{"formula": "Ga3O3(AsO4)", "sg": "R3m", "case": "at T = 300 K", "xc": "r²SCAN", "frequency at which the normalised accumulated lattice thermal conductivity reaches 50% [1/cm]": 68, "frequency at which the normalised accumulated lattice thermal conductivity reaches 90% [1/cm]": 180}